DFT results

crystal & symmetry & theory & result \\
\hline
MnPt5 & Cmmm & DFT-r2SCAN & first moment of the normalized manganese partial phonon density of states 194 cm⁻¹; first moment of the normalized platinum partial phonon density of states 121 cm⁻¹ \\
Ca4AsPO & I4mm & DFT-r2SCAN & first moment of the normalized calcium partial phonon density of states 181 cm⁻¹; first moment of the normalized arsenic partial phonon density of states 129 cm⁻¹; first moment of the normalized phosphorus partial phonon density of states 200 cm⁻¹; first moment of the normalized oxygen partial phonon density of states 359 cm⁻¹ \\
Ca2MgPt2 & Immm & DFT-r2SCAN & first moment of the normalized calcium partial phonon density of states 170 cm⁻¹; first moment of the normalized magnesium partial phonon density of states 244 cm⁻¹; first moment of the normalized platinum partial phonon density of states 83 cm⁻¹ \\
Li3VO4 & Pmn21 & DFT-r2SCAN & first moment of the normalized lithium partial phonon density of states 409 cm⁻¹; first moment of the normalized vanadium partial phonon density of states 419 cm⁻¹; first moment of the normalized oxygen partial phonon density of states 445 cm⁻¹ \\
Mg2Te3 & C2/c & r²SCAN+rVV10 & first moment of the normalized magnesium partial phonon density of states 193 cm⁻¹; first moment of the normalized tellurium partial phonon density of states 94 cm⁻¹ \\
GaMnO5Y & Pbam & r²SCAN+U & first moment of the normalized yttrium partial phonon density of states 190 cm⁻¹; first moment of the normalized manganese partial phonon density of states 359 cm⁻¹; first moment of the normalized gallium partial phonon density of states 247 cm⁻¹; first moment of the normalized oxygen partial phonon density of states 471 cm⁻¹ \\
Ag6F12Pd & R-3 & DFT-r2SCAN & first moment of the normalized silver partial phonon density of states 106 cm⁻¹; first moment of the normalized palladium partial phonon density of states 255 cm⁻¹; first moment of the normalized fluorine partial phonon density of states 230 cm⁻¹ \\
CaCu2F9 & P321 & DFT-r2SCAN & first moment of the normalized calcium partial phonon density of states 204 cm⁻¹; first moment of the normalized copper partial phonon density of states 294 cm⁻¹; first moment of the normalized fluorine partial phonon density of states 279 cm⁻¹ \\
ordered FeTe0.25Se0.75 & Amm2 & r²SCAN+rVV10 & first moment of the normalized iron partial phonon density of states 189 cm⁻¹; first moment of the normalized tellurium partial phonon density of states 115 cm⁻¹; first moment of the normalized selenium partial phonon density of states 150 cm⁻¹ \\
Ag3CuI4 & I-42m & r²SCAN+rVV10 & first moment of the normalized silver partial phonon density of states 69 cm⁻¹; first moment of the normalized copper partial phonon density of states 103 cm⁻¹; first moment of the normalized iodine partial phonon density of states 90 cm⁻¹ \\
CaMo2O4 & Fd-3m & r²SCAN+U & first moment of the normalized calcium partial phonon density of states 234 cm⁻¹; first moment of the normalized molybdenum partial phonon density of states 213 cm⁻¹; first moment of the normalized oxygen partial phonon density of states 431 cm⁻¹ \\
Mn3RhS6 & R-3 & DFT-r2SCAN & first moment of the normalized manganese partial phonon density of states 180 cm⁻¹; first moment of the normalized rhodium partial phonon density of states 150 cm⁻¹; first moment of the normalized sulfur partial phonon density of states 236 cm⁻¹ \\